{"formula": "tetragonal Ir2FeGa", "sg": "P4_2/mmc", "xc": "r2SCAN meta-GGA", "energy gain of the most stable altermagnetic configuration over the lowest non-altermagnetic one [meV per magnetic atom]": -11.9}
{"formula": "cubic SrCu3O4", "sg": "Pm-3n", "xc": "r²SCAN+U", "energy gain of the most stable altermagnetic configuration over the lowest non-altermagnetic one [meV per magnetic atom]": -17.6}
{"formula": "orthorhombic Ni2PtO4", "sg": "Pbam", "xc": "r²SCAN+U", "energy gain of the most stable altermagnetic configuration over the lowest non-altermagnetic one [meV per magnetic atom]": -0.8}
{"formula": "TiV2O4", "sg": "P63mc", "xc": "r²SCAN+U", "energy gain of the most stable altermagnetic configuration over the lowest non-altermagnetic one [meV per magnetic atom]": -0.9}
{"formula": "manganese metasilicate clinopyroxene", "xc": "r²SCAN+U", "energy gain of the most stable altermagnetic configuration over the lowest non-altermagnetic one [meV per magnetic atom]": -0.7}
{"formula": "monoclinic MnFeF6", "sg": "P2_1/c", "xc": "r²SCAN+U", "energy gain of the most stable altermagnetic configuration over the lowest non-altermagnetic one [meV per magnetic atom]": -11.1}
{"formula": "tetragonal vanadium antimonate (VSbO4)", "sg": "I4_1md", "xc": "r²SCAN+U", "energy gain of the most stable altermagnetic configuration over the lowest non-altermagnetic one [meV per magnetic atom]": -27.5}
{"formula": "monoclinic CoTeO4", "sg": "P2_1/c", "xc": "r²SCAN+U", "energy gain of the most stable altermagnetic configuration over the lowest non-altermagnetic one [meV per magnetic atom]": -4.7}
{"formula": "tetragonal LiSr2FeN2", "sg": "P4_2/mmc", "xc": "r2SCAN meta-GGA", "energy gain of the most stable altermagnetic configuration over the lowest non-altermagnetic one [meV per magnetic atom]": -12.5}
{"formula": "orthorhombic Cu2BeO3", "sg": "Cmc2_1", "xc": "r²SCAN+U", "energy gain of the most stable altermagnetic configuration over the lowest non-altermagnetic one [meV per magnetic atom]": -89.5}
{"formula": "monoclinic BaRuO4", "sg": "P2_1/c", "xc": "r2SCAN meta-GGA", "energy gain of the most stable altermagnetic configuration over the lowest non-altermagnetic one [meV per magnetic atom]": -4.3}
{"formula": "α-iron(III) oxide", "sg": "R-3c", "xc": "r²SCAN+U", "energy gain of the most stable altermagnetic configuration over the lowest non-altermagnetic one [meV per magnetic atom]": 69.9}